low-density a-InGaZnO4 (ρ = 4.75 g/cm³), Ga atom (bonded to 4 O; 3.95 Å from the defect) at interstitial H (charge +1; as a hydroxyl; nearest metals Ga at 2.6 Å, In at 2.8 Å, Ga at 2.9 Å, Zn at 3.0 Å and Zn at 3.4 Å) by r2SCAN (remark: such values missed their lab check; a learned potential made the glass) → nuclear quadrupole coupling constant C_Q of ⁷¹Ga -18.3 MHz, EFG tensor asymmetry 0.62
amorphous Ga2O3 (a-Ga2O3), Ga atom (bonded to 5 O; 2.65 Å from the defect) at an O vacancy holding one H (charge -1; as H on metal; the missing O was bonded to 4 Ga; nearest metals Ga at 1.2 Å, Ga at 1.5 Å, Ga at 3.2 Å, Ga at 3.4 Å and Ga at 3.4 Å) by r2SCAN (remark: such values missed their lab check; a learned potential made the glass; metals trap two of the electrons, and in HSE06 such forms are almost never as stable as charge +1) → nuclear quadrupole coupling constant C_Q of ⁷¹Ga 22.9 MHz, EFG tensor asymmetry 0.28
amorphous In-Ga-Zn oxide (In:Ga:Zn = 1:3:2), Ga atom (neighbours O at 1.89, 1.90, 1.98 and 2.08 Å; H at 1.83 Å; nearest metal Zn at 2.87 Å; 1.76 Å from the defect) at an O vacancy holding one H (charge -1; as H on metal; the missing O was bonded to 2 In and 1 Ga; nearest metals Ga at 1.8 Å, In at 1.8 Å, In at 2.0 Å, Ga at 3.2 Å and Ga at 3.2 Å) by LAK on r2SCAN geometries (remark: such values missed their lab check; a learned potential made the glass; it may ionize in a larger cell; metals trap two of the electrons, and in HSE06 such forms are almost never as stable as charge +1) → nuclear quadrupole coupling constant C_Q of ⁷¹Ga -12.3 MHz, EFG tensor asymmetry 0.75
In-Ga-Zn oxide (amorphous, 1:4:1 metal atomic ratio), Ga atom (bonded to 5 O at 1.88 to 2.03 Å), undefected host, quenched structure no. 1 by HSE06 on r2SCAN geometries (remark: such values missed their lab check; a learned potential made the glass) → nuclear quadrupole coupling constant C_Q of ⁷¹Ga -13.8 MHz
amorphous In-Ga-Zn oxide (In:Ga:Zn = 1:1:2), Ga atom (neighbours O at 1.82, 1.83 and 1.85 Å; H at 1.67 Å; nearest metal Zn at 2.97 Å; 1.67 Å from the defect) at an O vacancy holding one H (charge -1; as H on metal; the missing O was bonded to 1 Ga and 2 Zn; nearest metals Ga at 1.8 Å, Zn at 2.0 Å, Zn at 2.6 Å, Zn at 3.2 Å and Zn at 3.7 Å) by r2SCAN (remark: such values missed their lab check; a learned potential made the glass; it may ionize in a larger cell; metals trap two of the electrons, and in HSE06 such forms are almost never as stable as charge +1; includes a lasting rearrangement of the glass; the sign means little, as η is near 1) → nuclear quadrupole coupling constant C_Q of ⁷¹Ga -11.6 MHz, EFG tensor asymmetry 0.89
amorphous indium gallium oxide with an atomic In:Ga ratio of 3:1, Ga atom (neighbours O at 1.84, 1.85 and 1.89 Å; H at 1.59 Å; nearest metal In at 2.99 Å; 1.59 Å from the defect) at an O vacancy holding one H (charge +1; as H on metal; the missing O was bonded to 3 In and 1 Ga; nearest metals Ga at 1.8 Å, In at 2.3 Å, In at 2.4 Å, In at 2.8 Å and In at 3.7 Å) by LAK on r2SCAN geometries (remark: such values missed their lab check; a learned potential made the glass) → nuclear quadrupole coupling constant C_Q of ⁷¹Ga 21.7 MHz, EFG tensor asymmetry 0.78
amorphous In-Ga-Zn oxide (In:Ga:Zn = 2:2:1), Ga atom (bonded to 5 O at 1.89 to 2.00 Å), defect-free, quenched sample 6 by r2SCAN with semicore states (remark: such values missed their lab check; a learned potential made the glass) → nuclear quadrupole coupling constant C_Q of ⁷¹Ga 22.1 MHz